Simulation summary

We ran HSE06 on r2SCAN geometries on an In atom (bonded to 5 O at 2.10 to 2.27 Å) in amorphous In-Zn oxide (In:Zn = 1:1) (defect-free, quenched sample 7) (remark: such values missed their lab check, which had only other elements; a learned potential made the glass) and found that its indium-115 quadrupolar coupling C_Q is -211 MHz. When the band of the O-H stretch of hydrogen-bonded OH bonded to Si (the higher in wavenumber of 2 such; one mode per cell) at the reacting site before the step O-H* + O-MoCl4* → (O)2MoCl3* + HCl (earlier: MoCl5 binds at O-H and loses Cl as HCl) on a-SiO2 (4.1 OH/nm²) (lateral cell size 1.5 nm²) is calculated with r2SCAN+rVV10 (remark: such values missed their lab check in r2SCAN+rVV10; one small patch, and a learned potential made the glass; rough for a hydrogen-bonded group), the 0→1 transition wavenumber (Morse oscillator estimate) is 3485 cm⁻¹.